DFT results

## orthorhombic AgAlO₂
r²SCAN results
⟨ħω_LO⟩: 51 meV

## monoclinic Mg₄SiS₆ in Cc
r²SCAN results
⟨ħω_LO⟩: 33 meV

## tetragonal calcium gallium telluride (CaGa₂Te₄) in I422
r2SCAN+rVV10 and r2SCAN results
⟨ħω_LO⟩: 20 meV

## orthorhombic BaCaMgSbAs in Cmc2₁
r2SCAN+rVV10 and r2SCAN results
⟨ħω_LO⟩: 22 meV